## cubic Ti6PdPt (Pm-3)
r2SCAN results
magnetic polarization J: 0.091 T
spin polarization at the Fermi level: 1 %

## monoclinic NiRh (C2)
r2SCAN results
magnetic polarization J: 0.76 T
spin polarization at the Fermi level: -16 %

## Pd3Pt12Cu (P4/mmm)
r2SCAN results
magnetic polarization J: 0.089 T
spin polarization at the Fermi level: -13 %

## monoclinic Tl2Pu2TiS6 (C2/m)
r²SCAN+rVV10 results
magnetic polarization J: 0.40 T

## V6Cr5Ge (Immm)
r2SCAN results
magnetic polarization J: 0.045 T
spin polarization at the Fermi level: -37 %

## monoclinic CrFe5 (C2/m)
r2SCAN results
magnetic polarization J: 1.71 T
spin polarization at the Fermi level: -20 %

## Ca5MnCl12 (C2/m)
r²SCAN+U+rVV10 results
magnetic polarization J: 0.12 T

## trigonal SrZnVF6 (P312)
r²SCAN+U results
magnetic polarization J: 0.27 T

## rhombohedral Li3Ce3NpS8 (R-3m)
r2SCAN results
magnetic polarization J: 0.20 T

## cubic La12Co6Zn (Im-3)
r2SCAN results
magnetic polarization J: 0.020 T
spin polarization at the Fermi level: -4 %

## SrOsO3 (Pnma)
r2SCAN results
magnetic polarization J: 0.38 T
spin polarization at the Fermi level: -90 %

## Rb7N12Cl (R-3)
r2SCAN results
magnetic polarization J: 0.17 T
spin polarization at the Fermi level: 100 %

## trigonal CaCo2F6 (P-31m)
r²SCAN+U results
magnetic polarization J: 0.59 T

## LaCr3(BO3)4 (R32)
r²SCAN+U results
magnetic polarization J: 0.52 T

## orthorhombic ZrTaCo2 (Amm2)
r2SCAN results
magnetic polarization J: 0.018 T
spin polarization at the Fermi level: -18 %

## AgNi4S8 (F-43m)
r2SCAN results
magnetic polarization J: 0.036 T
spin polarization at the Fermi level: 47 %

## tetragonal LiNpS2 (I41/amd)
r2SCAN results
magnetic polarization J: 0.53 T

## monoclinic Tl3PaBr7 (Cm)
r²SCAN+rVV10 results
magnetic polarization J: 0.030 T

## monoclinic K2V3Br8 (C2/m)
r²SCAN+U+rVV10 results
magnetic polarization J: 0.089 T

## monoclinic Pu2ICl3 (C2/m)
r²SCAN+rVV10 results
magnetic polarization J: 0.69 T
spin polarization at the Fermi level: 100 %

## rhombohedral UNpN4 (R-3m)
r2SCAN results
magnetic polarization J: 0.16 T
spin polarization at the Fermi level: 100 %

## orthorhombic Zn5MnO4(BO3)2 (Pmc21)
r²SCAN+U results
magnetic polarization J: 0.20 T
spin polarization at the Fermi level: 91 %

## triclinic C22H18CuN10O14S4 (P-1)
r²SCAN+rVV10 results
magnetic polarization J: 0.016 T

## orthorhombic YTiFe10 (Pmmm)
r2SCAN results
magnetic polarization J: 1.59 T
spin polarization at the Fermi level: -45 %

## RbCaVF6 (Imma)
r²SCAN+U results
magnetic polarization J: 0.17 T

## tetragonal MoCrCo2 (P4/mmm)
r2SCAN results
magnetic polarization J: 0.27 T
spin polarization at the Fermi level: -10 %

## La4BiAs2 (Cmcm)
r²SCAN+rVV10 results
magnetic polarization J: 0.049 T
spin polarization at the Fermi level: -3 %

## SrLa2Mn2O7 (I4/mmm)
r²SCAN+U results
magnetic polarization J: 0.60 T
spin polarization at the Fermi level: 100 %

## tetragonal YFe4P2 (P42/mnm)
r2SCAN results
magnetic polarization J: 1.24 T
spin polarization at the Fermi level: -67 %

## tetragonal Ba7PdBi2O2 (I4/mmm)
r²SCAN+rVV10 results
magnetic polarization J: 0.022 T
spin polarization at the Fermi level: 45 %

## monoclinic Ca3ThPu2N6 (C2/m)
r2SCAN results
magnetic polarization J: 0.49 T

## Rb2Y2BiO6 (C2/m)
r2SCAN results
magnetic polarization J: 0.056 T